Calculated properties

SiCl2CH2CHCH2(ads) → CH2CHCH2(ads) + SiCl2(ads) on PtSi(011) with Si termination, axes b < a < c was studied in rev-vdW-DF2, where its C-Si distance in the transition state (breaking bond) equals 2.71 Å, its magnitude of the transition state's imaginary frequency (rigid slab) equals 181 cm-1, its net Bader charge on the adsorbate in the transition state equals -0.69 e and its zero-point correction to the forward barrier equals -0.03 eV.